compound, space group, case, functional, remark, formation enthalpy [eV]
Ni5AgTe8, I-4m2, "neutral Ni vacancy (V_Ni) (6-fold site), 28-atom host supercell, chemical potentials taken from the elemental phases", optB86b-vdW, doubtful: it includes the strain energy of another functional's geometry, 1.21